Computed values

the BiSc₂SbO₈(100) surface in Cmmm, #65 (film thickness 10.0 Å) was studied in PBEsol, where its surface energy per unit area equals 1.57 J/m².